DFT results

At the r2SCAN level, Y166 (YMn6Sn6) (space group P6/mmm) shows a net magnetization of 1.6 μB/atom.
According to HSE06, Mn(SO2)2(AsF6)2 (space group Fdd2) has a computed band gap of 4.3 eV.
At the r2SCAN level, Zr2Sb (zirconium antimonide) (space group I4/mmm) shows a width of the energy range where the principal components of Re ε differ in sign of 0.00 eV and an average interband dielectric loss factor ε″ over the 800–2500 nm band of 32.
According to HSE06, Sr3LaMn2O8 (strontium lanthanum manganese oxide) (space group Amm2) has a computed band gap of 0.0 eV.
At the r2SCAN level, copper nickel tin sulfide (Cu2NiSnS4) (space group C2) shows an atomic volume of 19 Å³ per atom.
According to r2SCAN, Lu2TiO5 (lutetium titanium oxide) (space group C2/c) has a NN Ti–O separation of 1.94 angstrom and a NN Lu–O separation of 2.12 angstrom.
At the r2SCAN+U level, ZnCoCm2O6 (space group R-3) shows a total magnetization of 0.00 μB per formula unit.
According to r2SCAN+rVV10, Sr2BiGeSe5 (space group Cmc21) has a density of states at the Fermi energy including spin-orbit interaction of 0.12 per eV per atom.